DFT results

the aqueous cleavage of the Ta-O bond of TaO(OH)2-OTaO(OH)2 (a cluster model of Ta2O5) by H3PO4, 4 further explicit waters, etchant at 1 mol/L, a path on which the metal first binds the new group / ωB97M-V/C-PCM//B3LYP-D4 (remark: this method missed its lab check; the change with temperature is unreliable; the metal has fewer neighbors than in many solids, so may react far more easily than its film; the metal may hold too few waters; ωB97M-V's barriers on metals are below measured ones; forms with a further bridge, which can be much lower, were left out) / common logarithm of the transition-state theory (TST) rate per bond per second in 1 molar etchant at 80 °C 1.4 / common logarithm of the transition-state theory (TST) rate per bond per second in 1 molar etchant at 160 °C 3.4